Simulation summary

r2SCAN gives tetragonal AgLi₃O₃ (No. 136) a m_n* parallel to the (001) plane of 1.1 mₑ and an electron mass parallel to the c-axis of 4.7 mₑ. r2SCAN gives monoclinic LiMoO₆As (No. 4) an electron effective mass along a direction 4° from [101] of 1.8 mₑ, an electron effective mass along [010] of 2.5 mₑ and an electron mass 26° off the a-axis of 5.7 mₑ. r2SCAN gives monoclinic Ca₂Cl₂S₂O₈ (No. 12) an electron mass parallel to the c-axis of 1.1 mₑ, an electron effective mass along [010] of 12 mₑ and an effective mass of electrons normal to the (100) plane of 18 mₑ. r2SCAN+U gives FeGa2GeO6 (C2/c) an electron effective mass along a direction 2° from [101̄] of 0.29 mₑ, an electron effective mass at 29° from c* of 0.30 mₑ and an electron effective mass along [010] of 0.31 mₑ. r2SCAN+rVV10 gives AmSn3I8 (P3m1) a m_n* parallel to the (001) plane of 0.28 mₑ and an electron mass parallel to the c-axis of 6.8 mₑ. r2SCAN+U+rVV10 predicts that monoclinic Fe₂HgBr₈ (No. 12) has an electron mass parallel to the c-axis of 2.8 mₑ. r2SCAN predicts that tetragonal Ce₂N₂Te (No. 139) has a m_n* parallel to the (001) plane of 25 mₑ and an electron mass parallel to the c-axis of 6.3 mₑ. r2SCAN+rVV10 predicts that triclinic C₁₀H₁₄CoN₈O₂ (No. 2) has an effective mass of electrons at an angle of 6° to the crystallographic b axis of 39 mₑ. r2SCAN+rVV10 predicts that triclinic C₁₂H₇CuF₅N (No. 2) has an effective mass of electrons at an angle of 11° to the crystallographic b axis of 1.7 mₑ, an electron effective mass along a direction 16° from [101̄] of 3.3 mₑ and an electron effective mass along a direction 31° from [101] of 8.3 mₑ. r2SCAN+rVV10 gives monoclinic C₃H₇O₅P (No. 14) an electron effective mass along [010] of 2.0 mₑ. r2SCAN+rVV10 gives C16H10F4I2N6O2 (P-1) an electron effective mass along the a axis of 2.0 mₑ, an electron effective mass perpendicular to the ac plane of 16 mₑ and an electron effective mass m_e* at 2° from c of 42 mₑ. r2SCAN gives rhombohedral Nb₃SiP₆O₂₄ (No. 146) a m_n* parallel to the (001) plane of 4.4 mₑ and an electron mass parallel to the c-axis of 2.8 mₑ. r2SCAN+rVV10 gives tetragonal In₂CdSrCl₆ (No. 99) a m_n* parallel to the (001) plane of 0.61 mₑ and an electron mass parallel to the c-axis of 0.56 mₑ. r2SCAN+U gives rhombohedral Mn₃Mg₂O₈ (No. 160) a m_n* parallel to the (001) plane of 1.5 mₑ and an electron mass parallel to the c-axis of 1.7 mₑ. r2SCAN+rVV10 predicts that monoclinic ZrY₂Cs₂S₆ (No. 12) has an electron effective mass along [010] of 0.44 mₑ, a m_n* at 23° to the bc-plane normal of 0.88 mₑ and an electron effective mass along a direction 10° from [101̄] of 1.8 mₑ. r2SCAN+U+rVV10 predicts that NaIn2TiI6 (P1) has an electron effective mass along a direction 14° from [101̄] of 3.2 mₑ, a m_e* at 15° from the (010) plane normal of 4.4 mₑ and an electron effective mass along a direction 20° from [101] of 9.5 mₑ.